Computed values

isolated neutral He–Bi atom pair, lowest electronic state found, spin-unrestricted
functional: scalar-relativistic r2SCAN
⟨S**2⟩ at r = 1.4 Å: 0.75
⟨S**2⟩ at r = 1.5 Å: 0.75
⟨S**2⟩ at r = 1.6 Å: 0.75
⟨S**2⟩ at r = 1.8 Å: 0.75
⟨S**2⟩ at r = 2 Å: 3.75
⟨S**2⟩ at r = 2.2 Å: 3.75